1. HfO2 [P42/nmc], N on O's site: HSE06 (remark: an unsure finite-size correction; a charge may not be stable; the host's gap may be too narrow; not checked against measurements) ε(4+/5+) − E_v 1.88 eV, E_c − ε(4+/5+) 4.43 eV
2. clean AlN(10-10), band of the free N-H stretch of weakly hydrogen-bonded NH2 bonded to Al and N (one mode per cell) at the reacting site after the step N2H4(g) → N2H3* + H* (at two bonded surface atoms (bare Al and bare N)), 1.2 nm² cell: rev-vdW-DF2 (remark: the product may have lower forms) bond length averaged over the stretching bonds 1.028 Å
3. reaction SiI* → I* + Si* on Ru/Si-terminated CsCl-type RuSi(110): r2SCAN+rVV10//rev-vdW-DF2 (remark: not checked against measurements) reaction energy relative to isolated adsorbed species, without coadsorbate interactions 0.01 eV
4. Al₅W [P6₃22], Al_W-V_W pair: RPBE (remark: the same calculation in r2SCAN missed its lab check on diffusion in compounds; its lowest form is Al vacancy plus 2 × Al on W's site) activation energy for c-axis migration, measured from the lowest-lying metastable configuration on the path 4.10 eV
5. a-InGaZnO (In:Ga:Zn = 1:1:4), O atom (bonded to 1 In and 3 Zn; 3.87 Å from the defect) at interstitial H (charge -1; as a hydroxyl; nearest metals Ga at 2.4 Å, Zn at 2.5 Å, Zn at 2.6 Å, Ga at 2.8 Å and Ga at 3.0 Å): r2SCAN (remark: such values missed their lab check; a learned potential made the glass; it may ionize in a larger cell; metals trap two of the electrons, and in HSE06 such forms are almost never as stable as charge +1) C_Q(¹⁷O) 1.72 MHz, asymmetry parameter η of the electric field gradient tensor 0.89
6. pristine Ru(0001), methoxo(methyl)bis(methylcyclopentadienyl)hafnium adsorbed on a full inhibitor layer of 3-hexyne (bound by hexyne → C6H9* + ½ H2; 3.2 per nm²), less one molecule per cell,, A = 1.57 nm² per cell: transition-state theory on optB88-vdW//r2SCAN+rVV10 (remark: not checked against measurements; with estimated vibrations) log10 of the rate constant for non-dissociative desorption in s⁻¹ at 150 °C 10.5, log10 of the rate constant for non-dissociative desorption in s⁻¹ at 250 °C 12.1
7. amorphous In-Zn oxide (In:Zn = 5:1), O atom (neighbours Zn at 1.93 Å (which has 4 O), In at 2.08 Å (5 O), In at 2.30 Å (6 O); 2.66 Å from the defect) at an O vacancy (charge +1; the missing O was bonded to 3 In; nearest metals In at 2.0 Å, In at 2.0 Å, In at 2.3 Å, Zn at 3.4 Å and Zn at 3.5 Å): r2SCAN (remark: not checked against measurements; a learned potential made the glass; it may ionize in a larger cell; this form is never the stable one in HSE06) A_iso(¹⁷O) -49.6 MHz, ¹⁷O hyperfine principal value (smallest in magnitude) -39.0 MHz, ¹⁷O hyperfine principal value (intermediate in magnitude) -39.6 MHz, ¹⁷O HFC tensor principal value of greatest magnitude -70.2 MHz
8. gaseous AlMe(dmae), name: (2-dimethylaminoethoxo)(methyl)aluminium: ωB97M-V//ωB97X-D3(BJ) Al(3p) character of the hole left by vertical ionisation 42 %, Al(3s) character of the hole left by vertical ionisation 28 %, C(2p) character of the hole left by vertical ionisation 10 %, O(2p) character of the hole left by vertical ionisation 5 %, share of the vertical-ionization hole orbital not accounted for by the isolated atoms' occupied shells 6 %, RMS radius of the orbital vacated by vertical ionization 1.9 Å
9. bare Mo(110) surface, N atom (in C4H12NSi; bonded to 2 C and Si, and to Mo of the surface) of reacted SiMe3(NMe2) (split into C4H12NSi (on Mo) and CH3 (on Mo)), at a coverage of 0.89/nm²: r2SCAN on r2SCAN+rVV10 geometries (remark: other products may be lower) ground-state q_Bader(N) -1.48 e, Bader charge of N with the core hole (hole charge included) -1.33 e, Bader electron gain ΔN of the adsorbate in response to core ionization (overestimates the transferred charge) 0.60
10. perovskite-type BaZrO₃, epitaxial (111) film, 0% in-plane biaxial strain, P1̄ symmetry, axes a_pc ≤ b_pc ≤ c_pc: PBEsol (remark: not checked against measurements; its symmetry isn't settled) cell length a 4.174 Å, lattice constant b 4.174 Å, lattice parameter c 4.187 Å, formula-unit volume 72.95 Å³, mean angle subtended at a shared anion by adjacent octahedral cations 172.1 deg, maximum deviation of the cell angles from 90° 0.1 deg
11. pristine Cu(111), reaction [C6H5S]* + Ru(EtCp)2 → EtCp* + [C6H5S]Ru(EtCp) (Ru(EtCp)2 = bis(ethylcyclopentadienyl)ruthenium) at a full inhibitor layer of benzenethiol (bound by PhSH → C6H5S* + ½ H2; 5.4 per nm²), A = 1.48 nm² per cell: r2SCAN+rVV10 (remark: a surface atom is drawn up, over an unknown barrier; an inhibitor lifts off the surface, over an unknown barrier; an unconfirmed saddle) d_TS(Ru–S), reacting atoms 3.00 Å, shortest of 5 reacting Ru–C distances in the TS geometry 2.15 Å, longest reacting Ru–C distance at the TS (of 5) 3.13 Å, d_TS(C–Cu), reacting atoms 2.02 Å
12. gas-phase dissociative electron attachment e⁻ + Mn(MeCp)(CO)3 → Mn(CO)3 + MeCp⁻: ωB97M-V//ωB97X-D3(BJ) (remark: not checked against measurements; the double hybrid and the other functionals disagree) thermochemical threshold at 0 K 3.04 eV
13. non-crystalline InGaZnO₄, O atom (neighbours Zn at 1.99 Å (which has 4 O), In at 2.01 Å (5 O), In at 2.18 Å (6 O); 3.32 Å from the defect) at an O vacancy (charge 0; the missing O was bonded to 1 In and 3 Zn; nearest metals Zn at 1.6 Å, In at 1.7 Å, Zn at 1.8 Å, Zn at 2.8 Å and Zn at 3.3 Å): LAK ΔSCF on r2SCAN geometries (remark: not checked against measurements; a learned potential made the glass; includes a lasting rearrangement of the glass) O 1s core-level binding energy shift relative to the O average in the defect-free film -0.56 eV
14. non-crystalline In₂O₃, O atom (neighbours In at 2.15 Å (which has 5 O), In at 2.16 Å (4 O), In at 2.23 Å (5 O), In at 2.30 Å (7 O); 2.69 Å from the defect) at an O vacancy holding two H (charge 0; as two H on metals; the missing O was bonded to 4 In; nearest metals In at 2.1 Å, In at 2.4 Å, In at 2.7 Å, In at 2.8 Å and In at 3.5 Å): r2SCAN (remark: not checked against measurements; a learned potential made the glass; includes a lasting rearrangement of the glass; with the core hole its sign may differ) initial-state O 1s core-level binding energy shift relative to the O average in the defect-free film 0.33 eV, initial-state O 1s core-level shift (CLS) from the same atom's binding energy in the pristine structure 0.26 eV
15. gaseous Zr(SiMe3)4: PBE0-D3(BJ) Zr-Si bond length (central atom to ligand) 2.749 Å, intrinsic atomic orbital (IAO) charge of the central Zr atom 0.87 e, atoms-in-molecules (AIM) charge of the central Zr atom 1.53 e
16. formation of Sc(SiClF₂)Cl₂ from ScCl₃ and SiF₂ via gas-phase insertion: r2SCAN-D4 on a saddle from the learned potential OrbMol-v2 (remark: not checked against measurements; DFT didn't confirm this saddle) relative electronic energy of the singlet TS for step 2 of 2 (separated reactants taken as zero) -95.7 kJ/mol
17. gaseous TiClBr, name: bromochlorotitanium: PBE0-D3(BJ)//ωB97X-D3(BJ) (remark: not checked against measurements) IP_ad 8.01 eV, EA_v 1.13 eV
18. HCl adsorbed on bare Ta(110), coverage 0.81 per nm², reacted: split into Cl (on Ta) and H (on Ta), 1 Cl-H bond opened: r2SCAN+rVV10 (remark: this method missed its lab check; other products may be lower) reactive adsorption energy from the gas (negative if exothermic) -3.97 eV
19. an isolated pair of neutral He and Al atoms, lowest electronic state found, head-on collision, by centre-of-mass energy: scalar-relativistic CCSD(T) (remark: not checked against measurements) distance of closest approach r_0 at E = 1000 eV 0.1589 Å, distance of closest approach r_0 at E = 3000 eV 0.0784 Å
20. wurtzite AlN alloyed with Zn and Sn at 12.5% and 12.5% of the cation sites, respectively, stress-free, Al₃₆Zn₆Sn₆N₄₈ SQS supercell, one configuration: HSE06 stiffened longitudinal acoustic velocity along c 9.22 km/s
21. α-Al2O3 [R-3c], Si on Al's site next to interstitial H, charge +1, spin 1/2, about C1 symmetry, nucleus: Si with 6 O at 1.76 to 1.88 Å, part of the defect, 3.61 Å from the atom with the most spin: PBEsol on HSE06 geometries (remark: this charge is never the stable one; the isotropic part lacks core polarization) isotropic HFCC of ²⁹Si -13.6 MHz, ²⁹Si anisotropic HFCC A_aniso (A∥ = A_iso + 2A_aniso) -0.79 MHz
22. 4H-SiC [P63mc], Li on C's site, 4H polytype, quasi-cubic (k) C site, charge +3, Li relaxed off the site, like an interstitial beside a vacancy, no free-carrier scattering, averaged over directions: HSE06 (partly with r2SCAN force constants) + T-matrix and Boltzmann transport (remark: the same calculation in r2SCAN missed its lab check on dopants that give free carriers; the defect's scattering is probably a little low; from a small supercell, whose images affect the defect strongly) defect density required to reduce the lattice thermal conductivity by 10% at room temperature 2.3e+18 per cm³, defect density required to reduce the lattice thermal conductivity by 50% at room temperature 4.3e+19 per cm³
23. atomic O adsorbed on Si0.5Ge0.5(100), with OH on each dimer's Si and H on its Ge, on alternate sides of the row, surface coverage 0.82 /nm²: RPBE-D3//r2SCAN+rVV10 (remark: not checked against measurements; one random arrangement of the alloy; a bond of the surface opens) E_ads (negative for stable adsorption) -6.26 eV, adsorption energy relative to ½ O₂ -3.36 eV
24. beta-Si₃N₄ (0001) with 6.0 OH and 6.0 NH groups per nm², reaction O-H* + Ru(EtCp)2 → O-Ru(EtCp)* + EtCpH (Ru(EtCp)2 = bis(ethylcyclopentadienyl)ruthenium) at a full inhibitor layer of bis(dimethylamino)dimethylsilane (bound by SiMe2(NMe2)2 + H* → SiC4H12N* + C2H7N; 2.0 per nm²), less one molecule per cell,, 1.50 nm² slab cell, gas phase at 10 Pa: transition-state theory on r2SCAN+rVV10 (remark: not checked against measurements; from a constrained structure, not a true saddle; the slab has a lower form; with estimated vibrations) k_B T² d ln k/dT for the reaction from the adsorbed state at 250 °C 1.44 eV, log10 of the pre-exponential factor for the reaction from the adsorbed state in s⁻¹ at 250 °C 13.2, log10 of the first-order rate constant for reaction of the adsorbed species, in s⁻¹, at 250 °C -0.7, log10 of the reactive sticking coefficient at 250 °C -17.0